Crystal & Space group & Case & Functional & Overall ΔE per removed atom [eV] \\
\hline
LaCl$_{3}$ (bulk) & P63/m & etch reaction LaCl3(s) + Hdmae(g) → LaCl2(dmae)(g) + HCl(g) (dmae = 2-dimethylaminoethoxide) & r2SCAN+rVV10 & 3.13 \\